crystal & system & theory & shortest V-Cl distance [Å] \\
\hline
gaseous V(tBu)Cl3⁺ & triplet, rearranged, cation of: (tert-butyl)trichlorovanadium & ωB97X-D3(BJ) & 2.126 \\